Relaxed structures from a DFT study of interstitial C near the interface of SiO2 on 4H-SiC(11-20)

They can include metastable forms and reference structures, such as a clean host or a free molecule. Learned potentials proposed many of the starting structures, and made any amorphous part.

A periodic cell (C81H4O57Si106, charge +2), relaxed in HSE06:
248
Lattice="10.6618 0 0 0 10.0772 0 0.455 0.5969 26.1351" pbc="T T T"
C 8.146 2.079 0.523
C 2.857 2.082 0.587
C 4.589 7.076 0.61
C 6.452 9.534 0.631
Si 2.916 0.193 0.653
Si 8.173 0.167 0.734
Si 4.595 5.185 0.718
C 1.07 9.592 0.739
Si 1.058 2.639 0.773
Si 6.365 2.713 0.765
C 0.973 4.519 0.795
C 6.375 4.622 0.813
C 9.995 7.136 0.778
Si 1.099 7.651 0.803
Si 6.35 7.669 0.781
Si 9.954 5.266 0.878
Si 5.487 0.171 2.192
Si 3.721 2.687 2.203
Si 9.031 2.699 2.167
C 3.709 4.575 2.238
Si 3.728 7.719 2.237
C 3.707 9.621 2.199
Si 0.126 0.197 2.298
C 0.147 2.056 2.256
C 5.488 2.057 2.255
C 9.031 4.584 2.311
Si 1.934 5.18 2.294
Si 7.266 5.22 2.349
C 1.958 7.083 2.298
C 7.279 7.108 2.277
Si 9.054 7.76 2.314
C 9.044 9.645 2.264
C 2.816 2.068 3.736
C 8.147 2.077 3.73
C 6.371 9.619 3.737
Si 2.823 0.179 3.77
Si 8.14 0.192 3.798
Si 1.039 2.69 3.809
Si 6.369 2.685 3.804
C 1.041 4.575 3.814
C 6.36 4.574 3.823
Si 4.591 5.206 3.801
Si 9.929 5.202 3.846
C 4.607 7.105 3.762
C 9.936 7.104 3.808
Si 1.049 7.724 3.828
Si 6.376 7.738 3.813
C 1.049 9.612 3.766
Si 0.146 0.174 5.331
Si 5.476 0.175 5.309
C 0.145 2.064 5.319
C 5.477 2.064 5.316
Si 3.701 2.69 5.309
Si 9.031 2.692 5.314
C 3.701 4.579 5.317
C 9.03 4.579 5.344
C 1.935 7.103 5.333
C 7.263 7.106 5.324
Si 3.707 7.73 5.32
Si 9.035 7.734 5.349
C 3.703 9.618 5.291
C 9.03 9.623 5.312
Si 1.93 5.208 5.355
Si 7.256 5.21 5.361
Si 2.81 0.173 6.85
C 2.806 2.066 6.829
C 8.137 2.067 6.838
C 4.596 7.104 6.835
C 1.034 9.618 6.847
C 6.363 9.619 6.834
Si 8.137 0.175 6.861
Si 1.031 2.691 6.875
Si 6.361 2.69 6.87
C 1.035 4.579 6.869
C 6.364 4.578 6.869
Si 4.591 5.21 6.868
Si 9.923 5.211 6.884
C 9.927 7.106 6.86
Si 1.039 7.73 6.876
Si 6.368 7.731 6.866
C 5.467 2.066 8.39
C 10.797 2.068 8.399
Si 3.691 2.69 8.383
Si 9.023 2.693 8.397
C 3.699 4.578 8.387
C 9.03 4.58 8.395
Si 1.926 5.211 8.414
Si 7.256 5.212 8.41
C 1.93 7.106 8.391
C 7.261 7.106 8.382
Si 3.703 7.729 8.382
Si 9.034 7.733 8.403
C 3.694 9.616 8.372
C 9.024 9.621 8.381
Si 5.468 10.25 8.388
Si 10.799 10.253 8.399
C 2.793 2.061 9.896
C 8.125 2.068 9.92
Si 6.351 2.691 9.944
C 1.036 4.58 9.938
C 6.366 4.579 9.932
Si 4.592 5.208 9.932
Si 9.925 5.213 9.933
C 4.599 7.101 9.892
C 9.931 7.107 9.919
Si 1.039 7.734 9.934
Si 6.372 7.731 9.921
C 1.02 9.625 9.925
C 6.353 9.62 9.913
Si 2.797 10.247 9.92
Si 8.128 10.251 9.925
Si 1.02 2.693 9.955
Si 3.673 2.684 11.434
C 7.287 7.108 11.435
Si 3.708 7.717 11.425
C 3.683 9.607 11.446
C 9.012 9.625 11.448
C 5.448 2.07 11.473
C 10.776 2.084 11.503
Si 9.007 2.695 11.465
C 3.7 4.566 11.453
C 9.038 4.582 11.453
Si 1.935 5.214 11.479
Si 7.263 5.212 11.469
C 1.935 7.107 11.45
Si 9.056 7.739 11.462
Si 5.445 10.257 11.453
Si 10.785 10.263 11.473
C 2.735 2.039 12.901
C 4.655 7.04 12.885
Si 6.386 7.745 12.945
C 8.087 2.051 12.988
Si 6.333 2.692 13.035
C 1.083 4.626 13.042
C 6.381 4.574 13.013
Si 4.601 5.163 13.001
Si 9.953 5.235 12.97
C 9.958 7.117 12.996
Si 1.075 7.749 13.004
C 1.001 9.625 12.998
C 6.307 9.635 12.977
Si 2.766 10.238 12.982
Si 8.085 10.232 12.982
Si 1.019 2.729 13.058
Si 3.569 2.6 14.426
Si 8.979 2.736 14.438
Si 3.856 7.69 14.378
C 9.036 4.616 14.474
Si 7.285 5.306 14.493
C 2.077 7.214 14.515
C 7.263 7.165 14.486
Si 9.022 7.707 14.521
C 3.715 9.532 14.472
C 8.988 9.562 14.457
Si 10.695 10.226 14.498
C 5.357 2.05 14.557
C 10.725 2.046 14.582
C 3.723 4.504 14.575
Si 1.993 5.334 14.589
Si 5.443 10.231 14.567
H 8.495 9.942 15.36
H 2.872 2.088 15.621
O 4.751 7.271 15.711
O 0.962 5.07 15.815
O 9.695 6.927 15.844
O 0.56 9.475 15.846
O 3.058 9.488 15.777
O 6.197 9.471 15.815
O 5.471 2.701 15.852
O 6.423 5.019 15.851
Si 10.018 5.321 15.908
Si 6.283 7.827 15.94
Si 1.783 8.422 15.934
O 8.465 2.342 15.961
O 0.345 2.441 15.967
Si 4.983 4.288 15.973
Si 9.702 2.812 16.927
O 9.615 4.427 17.212
O 1.652 7.63 17.325
O 4.332 4.603 17.408
O 6.908 7.492 17.401
O 9.716 2.07 18.331
Si 1.683 7.788 18.918
Si 7.099 8.126 18.876
Si 4.503 4.266 18.963
O 8.548 8.853 18.983
O 5.798 9.067 19.117
O 3.257 8.001 19.244
O 4.01 2.778 19.267
O 0.581 8.905 19.34
O 6.059 4.337 19.366
O 3.621 10.406 19.612
O 1.325 6.462 19.785
Si 4.354 9.016 19.829
Si 9.297 2.098 19.88
O 3.659 5.27 19.883
Si 9.789 9.196 19.974
O 7.744 2.454 20.084
O 7.087 7.065 20.091
Si 3.275 1.74 20.218
O 1.696 2.043 20.237
O 9.636 0.642 20.452
Si 6.852 3.677 20.603
O 10.118 3.174 20.761
Si 2.387 5.719 20.755
Si 0.959 3.01 21.286
O 7.686 4.862 21.305
O 1.657 4.451 21.425
O 9.686 8.383 21.379
O 4.575 8.655 21.397
Si 7.037 6.317 21.504
O 5.838 3.194 21.749
O 3.711 1.766 21.781
O 2.923 6.655 21.98
O 5.525 6.291 22.093
Si 4.335 7.362 22.325
Si 4.987 2.191 22.637
O 7.892 7.028 22.681
Si 8.882 8.284 22.741
O 1.045 2.343 22.781
O 5.88 0.908 23.019
O 8.008 9.56 23.205
Si 7.174 0.656 23.921
O 4.393 7.881 23.874
O 8.115 1.975 23.971
O 4.529 2.884 24.025
O 9.9 7.973 23.993
Si 0.897 3.185 24.131
O 10.062 3.772 24.067
O 2.247 4.07 24.372
O 1.091 10.184 24.445
O 7.647 4.537 24.459
Si 8.688 3.257 24.754
Si 3.669 3.673 25.107
Si 3.978 8.352 25.336
O 6.518 10.435 25.407
O 4.358 5.087 25.537
Si 7.864 5.718 25.544
Si 9.459 8.309 25.484
O 3.888 9.993 25.503
O 0.813 2.462 25.611
O 7.829 7.533 25.615
O 2.441 7.828 25.634
O 9.284 9.922 25.642
C 1.187 10.319 25.569
H 6.047 2.9 25.724
O 9.459 5.594 25.718
H 1.906 5.527 26.038

A periodic cell (C81H4O57Si106, charge +1, net moment 1 μB), relaxed in HSE06:
248
Lattice="10.6618 0 0 0 10.0772 0 0.455 0.5969 26.1351" pbc="T T T"
C 8.118 2.109 0.541
C 2.842 2.083 0.593
C 6.455 9.512 0.611
Si 2.879 0.181 0.653
Si 8.146 0.214 0.742
Si 4.584 5.181 0.742
C 4.561 7.069 0.663
Si 6.354 7.617 0.69
C 1.108 9.562 0.736
Si 1.038 2.638 0.774
Si 6.342 2.722 0.784
C 0.95 4.53 0.799
C 6.348 4.595 0.842
Si 9.925 5.301 0.835
C 10.046 7.18 0.783
Si 1.163 7.656 0.894
Si 5.482 0.148 2.179
Si 3.711 2.672 2.205
Si 9.027 2.713 2.16
C 7.276 7.101 2.244
C 3.703 9.615 2.21
C 9.035 9.649 2.249
Si 0.135 0.17 2.258
C 0.137 2.044 2.26
C 5.474 2.035 2.268
C 3.694 4.557 2.256
C 9.032 4.601 2.302
Si 1.923 5.163 2.305
Si 7.256 5.215 2.337
Si 3.737 7.712 2.259
Si 9.039 7.765 2.283
C 1.986 7.053 2.367
C 2.806 2.058 3.745
C 8.144 2.079 3.731
C 6.373 9.611 3.735
Si 2.819 0.168 3.766
Si 8.14 0.191 3.785
Si 1.028 2.677 3.806
Si 6.361 2.678 3.799
C 1.029 4.562 3.825
C 6.357 4.567 3.83
Si 4.588 5.197 3.802
Si 9.921 5.204 3.834
C 4.618 7.097 3.78
C 9.927 7.107 3.798
Si 1.044 7.718 3.843
Si 6.386 7.728 3.789
C 1.043 9.605 3.766
Si 0.143 0.168 5.322
Si 5.475 0.166 5.299
C 0.138 2.057 5.326
C 5.472 2.057 5.321
Si 3.696 2.682 5.306
Si 9.026 2.689 5.307
C 3.697 4.571 5.325
C 9.027 4.576 5.344
C 7.263 7.1 5.319
Si 3.709 7.722 5.321
Si 9.032 7.73 5.337
C 3.7 9.61 5.297
C 9.027 9.62 5.31
Si 1.925 5.199 5.355
Si 7.252 5.204 5.355
C 1.933 7.095 5.351
Si 2.808 0.167 6.846
C 2.803 2.06 6.834
C 8.134 2.064 6.84
C 4.595 7.098 6.844
C 1.031 9.614 6.85
C 6.361 9.613 6.834
Si 8.136 0.171 6.853
Si 1.027 2.684 6.872
Si 6.357 2.684 6.866
C 1.031 4.572 6.876
C 6.361 4.573 6.873
Si 4.588 5.204 6.867
Si 9.92 5.207 6.877
C 9.925 7.103 6.859
Si 1.038 7.725 6.879
Si 6.368 7.726 6.856
C 5.465 2.061 8.393
C 10.794 2.064 8.403
Si 3.688 2.684 8.381
Si 9.02 2.689 8.392
C 3.697 4.573 8.392
C 9.028 4.576 8.396
Si 1.924 5.206 8.412
Si 7.254 5.207 8.406
C 1.928 7.101 8.399
C 7.259 7.102 8.382
Si 3.703 7.724 8.382
Si 9.032 7.728 8.396
C 3.692 9.612 8.376
C 9.022 9.617 8.381
Si 5.467 10.245 8.383
Si 10.797 10.248 8.395
C 2.791 2.057 9.9
C 8.123 2.064 9.921
Si 6.349 2.687 9.941
C 1.034 4.576 9.942
C 6.365 4.575 9.935
Si 4.591 5.204 9.931
Si 9.923 5.209 9.928
C 4.599 7.097 9.897
C 9.93 7.103 9.92
Si 1.038 7.73 9.935
Si 6.372 7.727 9.918
C 1.019 9.621 9.927
C 6.352 9.617 9.915
Si 2.796 10.243 9.918
Si 8.127 10.247 9.92
Si 1.018 2.689 9.953
Si 3.671 2.681 11.433
C 7.286 7.105 11.438
Si 3.709 7.714 11.427
C 3.682 9.604 11.449
C 9.011 9.622 11.448
C 5.447 2.067 11.476
C 10.775 2.081 11.506
Si 9.006 2.692 11.462
C 3.7 4.563 11.457
C 9.038 4.579 11.453
Si 1.935 5.211 11.479
Si 7.262 5.208 11.467
C 1.935 7.104 11.456
Si 9.055 7.736 11.459
Si 5.445 10.253 11.452
Si 10.785 10.26 11.471
C 2.735 2.036 12.905
C 4.654 7.037 12.89
Si 6.387 7.742 12.947
C 8.085 2.049 12.987
Si 6.331 2.689 13.034
C 1.083 4.624 13.045
C 6.381 4.572 13.014
Si 4.601 5.16 13.001
Si 9.953 5.233 12.967
C 9.958 7.115 12.997
Si 1.076 7.746 13.007
C 1.001 9.622 13
C 6.307 9.632 12.979
Si 2.767 10.235 12.983
Si 8.085 10.229 12.981
Si 1.018 2.726 13.058
Si 3.569 2.599 14.427
Si 8.978 2.735 14.433
Si 3.859 7.688 14.385
C 9.037 4.615 14.471
Si 7.286 5.305 14.492
C 2.078 7.212 14.523
C 7.263 7.164 14.491
Si 9.023 7.704 14.52
C 3.716 9.529 14.476
C 8.988 9.56 14.457
Si 10.695 10.224 14.498
C 5.357 2.048 14.558
C 10.723 2.043 14.583
C 3.724 4.502 14.577
Si 1.994 5.332 14.591
Si 5.445 10.228 14.567
H 8.496 9.939 15.36
H 2.874 2.088 15.624
O 4.756 7.272 15.719
O 0.962 5.067 15.817
O 9.698 6.925 15.843
O 0.561 9.474 15.847
O 3.058 9.487 15.781
O 6.199 9.473 15.817
O 5.472 2.698 15.853
O 6.427 5.015 15.851
Si 10.018 5.319 15.905
Si 1.784 8.421 15.943
O 8.458 2.344 15.954
O 0.337 2.44 15.969
Si 4.986 4.285 15.976
Si 6.289 7.829 15.952
Si 9.691 2.813 16.925
O 9.608 4.428 17.208
O 1.654 7.638 17.338
O 4.34 4.607 17.408
O 6.921 7.501 17.412
O 9.691 2.071 18.326
Si 1.686 7.823 18.933
Si 7.12 8.13 18.895
Si 4.511 4.305 18.973
O 8.558 8.88 18.988
O 5.814 9.059 19.135
O 3.252 8.075 19.247
O 3.947 2.853 19.306
O 0.578 8.937 19.338
O 6.071 4.338 19.36
O 3.707 10.468 19.623
O 1.347 6.5 19.81
Si 9.297 2.128 19.884
O 3.705 5.367 19.86
Si 4.373 9.048 19.855
Si 9.792 9.228 19.991
O 7.746 2.475 20.105
O 7.133 7.072 20.108
Si 3.273 1.768 20.253
O 1.683 2.002 20.265
O 9.643 0.677 20.459
Si 6.849 3.698 20.62
O 10.138 3.223 20.718
Si 2.424 5.745 20.758
Si 0.962 3.021 21.285
O 7.694 4.873 21.319
O 1.719 4.439 21.372
O 9.697 8.425 21.392
O 4.573 8.674 21.418
Si 7.091 6.345 21.541
O 5.811 3.224 21.743
O 3.698 1.796 21.813
O 2.959 6.653 21.998
O 5.578 6.344 22.124
Si 4.36 7.382 22.361
Si 4.986 2.216 22.661
O 7.988 7.035 22.692
O 0.996 2.382 22.781
Si 8.913 8.336 22.779
O 5.888 0.937 23.012
O 8.012 9.604 23.181
Si 7.183 0.689 23.927
O 4.384 7.887 23.904
O 8.095 2.029 23.963
O 4.536 2.913 24.04
O 10.009 8.116 23.978
O 10.039 3.81 24.082
Si 0.863 3.191 24.159
O 2.233 4.057 24.372
O 1.458 10.287 24.405
O 7.6 4.565 24.471
Si 8.653 3.311 24.77
Si 3.653 3.679 25.126
Si 3.987 8.342 25.382
Si 10.121 8.756 25.421
O 6.522 10.469 25.401
Si 7.783 5.785 25.543
O 7.507 7.422 25.51
C 1.111 10.027 25.503
O 3.925 9.98 25.533
O 0.768 2.482 25.63
O 4.332 5.096 25.557
O 9.278 10.117 25.577
H 6.029 2.89 25.748
O 9.39 5.638 25.725
O 2.457 7.796 25.693
H 1.91 5.528 26.054

A periodic cell (C81H4O57Si106, charge +1, net moment 1 μB), relaxed in HSE06:
248
Lattice="10.6618 0 0 0 10.0772 0 0.455 0.5969 26.1351" pbc="T T T"
C 8.13 2.104 0.536
C 2.857 2.083 0.601
C 6.462 9.515 0.626
Si 2.923 0.184 0.688
Si 8.164 0.199 0.735
Si 4.596 5.181 0.741
C 4.571 7.069 0.663
C 10.065 7.219 0.718
Si 6.363 7.619 0.689
Si 1.054 2.64 0.783
Si 6.355 2.721 0.786
C 0.962 4.533 0.788
C 6.359 4.593 0.842
Si 9.943 5.327 0.814
C 1.147 9.592 0.815
Si 1.169 7.686 0.885
Si 5.508 0.152 2.193
Si 3.725 2.68 2.211
Si 9.039 2.727 2.154
C 7.295 7.11 2.236
Si 9.064 7.778 2.249
C 3.741 9.617 2.23
C 9.062 9.662 2.248
Si 0.158 0.199 2.295
C 5.488 2.04 2.272
C 0.149 2.064 2.27
C 3.704 4.564 2.256
C 9.051 4.619 2.289
Si 1.933 5.175 2.301
Si 7.272 5.224 2.332
Si 3.75 7.715 2.26
C 1.991 7.067 2.36
C 2.819 2.066 3.749
C 8.159 2.09 3.728
C 6.398 9.618 3.743
Si 2.84 0.175 3.776
Si 8.162 0.199 3.784
Si 1.042 2.693 3.813
Si 6.376 2.686 3.8
C 1.043 4.575 3.825
C 6.373 4.576 3.827
Si 4.603 5.204 3.802
Si 9.935 5.216 3.827
C 4.634 7.102 3.78
C 9.941 7.119 3.78
Si 1.058 7.728 3.842
Si 6.405 7.734 3.785
C 1.062 9.617 3.787
Si 0.16 0.177 5.334
Si 5.493 0.172 5.302
C 0.151 2.067 5.33
C 5.487 2.064 5.322
Si 3.71 2.689 5.308
Si 9.04 2.699 5.306
C 3.71 4.578 5.325
C 9.041 4.586 5.339
C 7.278 7.107 5.317
Si 3.724 7.729 5.321
Si 9.047 7.738 5.327
C 3.719 9.617 5.304
C 9.044 9.629 5.311
Si 1.938 5.209 5.354
Si 7.265 5.212 5.353
C 1.947 7.104 5.35
Si 2.822 0.173 6.85
C 2.815 2.067 6.835
C 8.146 2.071 6.839
C 4.608 7.104 6.844
C 6.375 9.62 6.837
Si 8.149 0.178 6.853
Si 1.039 2.692 6.874
Si 6.37 2.691 6.866
C 1.043 4.58 6.875
C 6.374 4.58 6.872
Si 4.601 5.21 6.867
Si 9.932 5.215 6.874
C 9.937 7.11 6.853
Si 1.05 7.732 6.879
Si 6.381 7.732 6.854
C 1.045 9.621 6.858
C 5.475 2.067 8.393
C 10.804 2.07 8.405
Si 3.699 2.69 8.382
Si 9.03 2.695 8.392
C 3.707 4.578 8.391
C 9.039 4.583 8.394
Si 1.934 5.212 8.412
Si 7.264 5.213 8.405
C 1.939 7.107 8.399
C 7.27 7.107 8.381
Si 3.714 7.729 8.381
Si 9.043 7.734 8.393
C 3.704 9.617 8.379
C 9.033 9.623 8.382
Si 0.146 10.254 8.399
Si 5.478 10.251 8.384
C 2.8 2.062 9.899
C 8.132 2.069 9.921
Si 6.358 2.692 9.941
C 1.043 4.581 9.942
C 6.374 4.58 9.934
Si 4.599 5.208 9.93
Si 9.931 5.214 9.928
C 4.607 7.101 9.896
C 9.938 7.108 9.918
Si 1.046 7.734 9.934
Si 6.381 7.732 9.916
C 1.028 9.626 9.93
C 6.361 9.621 9.915
Si 2.805 10.247 9.919
Si 8.136 10.252 9.92
Si 1.027 2.694 9.954
Si 3.679 2.684 11.432
C 7.293 7.108 11.436
Si 3.714 7.718 11.424
C 3.689 9.607 11.45
C 9.018 9.626 11.449
C 5.454 2.071 11.475
C 10.781 2.085 11.506
Si 9.012 2.696 11.463
C 3.706 4.566 11.456
C 9.044 4.583 11.453
Si 1.94 5.215 11.478
Si 7.268 5.212 11.467
C 1.941 7.108 11.455
Si 9.061 7.74 11.458
Si 5.452 10.257 11.451
Si 10.791 10.264 11.472
C 2.739 2.039 12.903
C 4.658 7.04 12.886
Si 6.391 7.744 12.943
C 8.092 2.051 12.99
Si 6.337 2.691 13.034
C 1.086 4.626 13.044
C 6.385 4.574 13.014
Si 4.605 5.163 13
Si 9.956 5.235 12.969
C 9.961 7.117 12.997
Si 1.078 7.749 13.005
C 1.005 9.625 13.001
C 6.312 9.635 12.978
Si 2.77 10.238 12.982
Si 8.09 10.232 12.981
Si 1.023 2.729 13.059
Si 3.573 2.6 14.425
Si 8.984 2.736 14.44
Si 3.856 7.69 14.376
C 9.038 4.616 14.474
Si 7.285 5.305 14.495
C 2.078 7.213 14.519
C 7.264 7.164 14.487
Si 9.024 7.706 14.52
C 3.716 9.531 14.475
C 8.991 9.562 14.458
Si 10.699 10.225 14.5
C 5.36 2.049 14.557
C 10.729 2.046 14.586
C 3.726 4.503 14.575
Si 1.996 5.333 14.589
Si 5.446 10.23 14.565
H 8.498 9.94 15.361
H 2.878 2.088 15.622
O 4.749 7.269 15.709
O 0.964 5.069 15.815
O 9.698 6.927 15.844
O 0.564 9.475 15.849
O 3.06 9.483 15.782
O 6.198 9.47 15.813
O 5.473 2.699 15.854
O 6.421 5.017 15.852
Si 10.02 5.32 15.906
Si 6.28 7.825 15.938
Si 1.785 8.418 15.942
O 8.47 2.343 15.964
O 0.348 2.441 15.972
Si 4.981 4.285 15.978
Si 9.705 2.813 16.933
O 9.617 4.43 17.211
O 1.643 7.627 17.331
O 4.317 4.591 17.407
O 6.891 7.483 17.397
O 9.72 2.078 18.338
Si 1.647 7.77 18.931
Si 7.059 8.109 18.88
Si 4.472 4.256 18.968
O 8.5 8.848 18.985
O 5.755 9.043 19.116
O 3.943 2.781 19.273
O 3.211 8.006 19.27
O 0.527 8.87 19.342
O 6.032 4.305 19.354
O 3.618 10.407 19.634
O 1.299 6.432 19.785
Si 9.287 2.092 19.887
O 3.64 5.277 19.88
Si 4.323 9.004 19.855
Si 9.739 9.175 19.985
O 7.734 2.451 20.069
O 7.033 7.031 20.071
Si 3.248 1.732 20.247
O 1.662 1.999 20.273
O 9.614 0.63 20.442
Si 6.831 3.664 20.599
O 10.101 3.159 20.781
Si 2.365 5.701 20.766
Si 0.937 2.979 21.323
O 7.653 4.857 21.296
O 1.655 4.416 21.426
O 9.612 8.365 21.378
O 4.548 8.637 21.418
Si 6.983 6.303 21.501
O 5.81 3.175 21.728
O 3.687 1.77 21.804
O 2.884 6.647 21.987
O 5.468 6.259 22.076
Si 4.301 7.345 22.354
Si 4.973 2.192 22.657
O 7.811 7.046 22.66
O 1.01 2.313 22.815
Si 8.804 8.288 22.754
O 5.863 0.914 23.035
O 7.995 9.611 23.173
Si 7.171 0.685 23.937
O 4.364 7.858 23.896
O 8.082 2.027 23.96
O 4.527 2.913 24.027
O 9.845 7.956 23.957
O 10.049 3.787 24.087
Si 0.868 3.166 24.166
O 2.229 4.034 24.391
O 7.609 4.564 24.466
O 0.828 9.722 24.715
Si 8.651 3.304 24.77
Si 3.664 3.672 25.133
Si 10.122 8.746 25.299
Si 3.996 8.332 25.381
O 6.522 10.477 25.418
Si 7.788 5.784 25.541
O 7.491 7.413 25.507
O 3.924 9.973 25.54
O 0.768 2.442 25.64
O 4.34 5.093 25.556
O 9.265 10.077 25.583
C 1.389 10.407 25.579
O 9.395 5.633 25.722
O 2.469 7.804 25.7
H 6.035 2.894 25.751
H 1.932 5.531 26.05

A periodic cell (C81H4O57Si106), relaxed in HSE06:
248
Lattice="10.6618 0 0 0 10.0772 0 0.455 0.5969 26.1351" pbc="T T T"
C 8.113 2.102 0.543
C 2.837 2.081 0.601
C 6.448 9.508 0.621
Si 2.847 0.165 0.652
Si 8.15 0.196 0.728
Si 4.583 5.176 0.748
C 4.563 7.057 0.678
Si 6.353 7.611 0.685
C 1.115 9.568 0.735
Si 1.034 2.648 0.788
Si 6.342 2.714 0.789
C 0.951 4.539 0.807
C 6.346 4.584 0.849
Si 9.93 5.33 0.827
C 10.048 7.195 0.766
Si 1.162 7.69 0.899
Si 5.476 0.142 2.177
Si 0.157 0.162 2.226
Si 3.707 2.667 2.202
Si 9.032 2.713 2.153
C 7.28 7.099 2.241
C 3.706 9.617 2.221
C 9.042 9.65 2.247
C 0.138 2.046 2.274
C 5.472 2.031 2.274
C 3.693 4.552 2.264
C 9.036 4.603 2.299
Si 1.923 5.173 2.304
Si 7.261 5.214 2.333
Si 3.735 7.715 2.261
Si 9.053 7.764 2.254
C 1.988 7.054 2.374
C 8.145 2.079 3.732
C 6.379 9.61 3.738
Si 2.819 0.163 3.762
Si 8.148 0.188 3.772
C 2.805 2.055 3.752
Si 1.026 2.676 3.805
Si 6.363 2.675 3.795
C 1.03 4.562 3.83
C 6.359 4.566 3.832
Si 4.59 5.196 3.798
Si 9.923 5.207 3.825
C 4.622 7.095 3.786
C 9.928 7.109 3.796
Si 1.046 7.721 3.838
Si 6.391 7.727 3.78
C 1.042 9.607 3.774
Si 0.146 0.166 5.315
Si 5.478 0.163 5.292
C 0.138 2.057 5.333
C 5.473 2.055 5.324
Si 3.696 2.68 5.301
Si 9.027 2.689 5.3
C 3.699 4.57 5.329
C 9.029 4.576 5.344
Si 1.926 5.2 5.349
Si 7.254 5.204 5.349
C 7.266 7.1 5.32
Si 3.712 7.721 5.317
Si 9.036 7.73 5.327
C 3.703 9.61 5.303
C 9.029 9.62 5.31
C 1.935 7.096 5.355
Si 2.81 0.165 6.842
Si 8.138 0.17 6.845
C 2.804 2.059 6.837
C 8.135 2.063 6.841
C 4.597 7.097 6.847
Si 6.371 7.725 6.85
C 6.363 9.613 6.836
Si 1.027 2.684 6.868
Si 6.359 2.683 6.86
C 1.033 4.572 6.878
C 6.363 4.572 6.874
Si 4.59 5.203 6.862
Si 9.922 5.207 6.87
C 9.927 7.103 6.86
Si 1.04 7.725 6.874
C 1.032 9.614 6.853
C 5.466 2.061 8.394
C 10.795 2.063 8.406
Si 3.689 2.683 8.377
Si 9.021 2.688 8.386
C 3.699 4.572 8.393
C 9.03 4.576 8.396
Si 1.925 5.205 8.408
Si 7.256 5.207 8.401
C 1.93 7.101 8.401
C 7.261 7.101 8.383
Si 3.705 7.723 8.378
Si 9.035 7.728 8.39
C 3.694 9.611 8.378
C 9.024 9.617 8.382
Si 5.469 10.244 8.377
Si 10.799 10.248 8.39
C 2.792 2.057 9.9
C 8.125 2.064 9.921
Si 1.019 2.688 9.949
Si 6.35 2.686 9.936
C 1.036 4.576 9.943
C 6.367 4.575 9.935
Si 4.593 5.203 9.926
Si 9.925 5.208 9.924
C 4.601 7.096 9.899
C 9.932 7.103 9.92
Si 1.04 7.729 9.931
Si 6.374 7.727 9.913
C 1.02 9.621 9.928
C 6.354 9.616 9.915
Si 2.798 10.242 9.914
Si 8.129 10.247 9.915
Si 3.672 2.68 11.43
C 7.288 7.104 11.438
Si 3.711 7.713 11.424
C 3.683 9.603 11.449
C 9.013 9.622 11.448
Si 5.447 10.252 11.448
C 5.448 2.066 11.475
C 10.776 2.081 11.506
Si 9.007 2.691 11.457
C 3.702 4.562 11.457
C 9.04 4.579 11.452
Si 1.936 5.21 11.475
Si 7.263 5.208 11.463
C 1.937 7.104 11.457
Si 9.057 7.736 11.455
Si 10.787 10.259 11.467
C 2.736 2.036 12.904
C 4.655 7.037 12.89
Si 6.388 7.741 12.944
C 8.086 2.048 12.985
Si 6.332 2.688 13.03
C 1.085 4.624 13.044
C 6.382 4.572 13.013
Si 4.602 5.16 12.998
Si 9.954 5.233 12.964
C 9.96 7.115 12.996
Si 1.078 7.746 13.005
C 1.002 9.621 12.998
C 6.308 9.632 12.977
Si 2.768 10.234 12.98
Si 8.086 10.228 12.977
Si 1.019 2.726 13.055
Si 3.57 2.599 14.424
Si 8.979 2.735 14.429
Si 3.86 7.688 14.383
C 9.037 4.614 14.469
Si 7.286 5.304 14.489
C 2.079 7.212 14.523
C 7.264 7.164 14.49
Si 9.024 7.703 14.517
C 3.716 9.529 14.473
C 8.989 9.559 14.456
Si 10.697 10.223 14.494
C 5.358 2.047 14.556
C 10.723 2.043 14.579
C 3.726 4.501 14.576
Si 1.995 5.332 14.589
Si 5.446 10.227 14.563
H 8.498 9.938 15.359
H 2.877 2.089 15.623
O 4.757 7.273 15.717
O 6.428 5.013 15.848
O 0.963 5.066 15.814
O 9.699 6.923 15.84
O 0.563 9.475 15.844
O 3.06 9.487 15.78
O 6.2 9.473 15.814
O 8.458 2.343 15.949
O 5.473 2.696 15.852
Si 10.019 5.317 15.902
Si 1.786 8.421 15.946
O 0.337 2.439 15.965
Si 4.986 4.283 15.977
Si 6.29 7.829 15.952
Si 9.69 2.809 16.924
O 9.608 4.425 17.203
O 1.652 7.642 17.341
O 4.339 4.606 17.406
O 6.92 7.5 17.41
O 9.69 2.063 18.319
Si 1.673 7.834 18.939
Si 7.111 8.125 18.9
Si 4.502 4.313 18.977
O 8.543 8.885 18.985
O 5.802 9.048 19.131
O 3.915 2.873 19.313
O 3.233 8.107 19.252
O 0.554 8.938 19.33
O 6.063 4.328 19.357
O 3.737 10.491 19.636
O 3.707 5.397 19.844
O 1.343 6.506 19.808
Si 9.296 2.129 19.881
Si 4.37 9.056 19.87
Si 9.773 9.226 20.001
O 7.745 2.48 20.086
O 7.125 7.06 20.101
Si 3.269 1.778 20.273
O 1.676 1.99 20.271
O 9.633 0.679 20.457
Si 6.844 3.693 20.622
O 10.14 3.233 20.694
Si 2.425 5.751 20.756
Si 0.957 3.021 21.287
O 1.729 4.433 21.345
O 7.687 4.871 21.313
O 9.671 8.415 21.387
O 4.57 8.671 21.426
Si 7.083 6.342 21.544
O 5.81 3.207 21.736
O 3.693 1.812 21.827
O 2.954 6.656 21.997
O 5.565 6.338 22.113
Si 4.355 7.381 22.378
Si 4.988 2.213 22.681
O 7.975 7.033 22.688
O 0.976 2.389 22.77
Si 8.908 8.333 22.797
O 5.885 0.933 23.025
O 7.991 9.603 23.156
Si 7.189 0.682 23.94
O 4.388 7.876 23.916
O 8.084 2.033 23.955
O 4.555 2.933 24.047
O 9.997 8.114 23.972
O 10.031 3.795 24.066
Si 0.852 3.158 24.176
O 2.231 4.021 24.372
O 7.594 4.561 24.472
O 1.614 10.48 24.461
Si 8.652 3.308 24.773
Si 3.647 3.666 25.14
Si 3.99 8.338 25.401
Si 10.252 8.846 25.374
C 1.093 9.986 25.434
O 6.525 10.476 25.411
Si 7.778 5.779 25.547
O 7.465 7.4 25.499
O 4.323 5.091 25.566
O 3.979 9.962 25.572
O 9.231 10.106 25.559
O 0.713 2.526 25.671
O 9.384 5.626 25.731
O 2.471 7.784 25.713
H 6.021 2.884 25.759
H 1.919 5.534 26.064
